Calculated properties

| Compound | Space group | Functional | ρλ along the worst axis [×10⁻¹⁶ Ω m²] | Current spin polarization [%] |
|---|---|---|---|---|
| Au1 Nb1 Rh1 Ti1 | P4mm, no. 99 | r2SCAN | 11.0 | 3 |